Simulation summary

DFT-LDA run on GeBiSbTe4 in R3m, sheet, 1 layer (remark: doubtful: it includes the strain energy of another functional's geometry) finished: ΔHf = -0.03 eV per atom
LAK run on Ge18SnC5 in P31m (remark: doubtful: it includes the strain energy of another functional's geometry) finished: ΔHf = 0.56 eV per atom
GGA-PBE run on WTi3C4 in R-3m, no. 166 finished: ΔHf = -0.70 eV per atom
GGA-PBE run on TiMoCoAu in P4mm, no. 99 finished: ΔHf = -0.12 eV per atom
GGA-PBEsol run on MgZnCd2O4 in Amm2, no. 38 finished: ΔHf = -1.53 eV per atom
r2SCAN+D3(BJ) run on Sc2InN3 in C2/m, no. 12 (remark: doubtful: it includes the strain energy of another functional's geometry) finished: ΔHf = -1.48 eV per atom
r²SCAN run on Pd4Al3Ge in R3, no. 146 (remark: doubtful: it includes the strain energy of another functional's geometry) finished: ΔHf = -0.78 eV per atom
r2SCAN+SOC run on Au2CuSn3 in R-3c, no. 167 (remark: doubtful: it includes the strain energy of another functional's geometry) finished: ΔHf = -0.09 eV per atom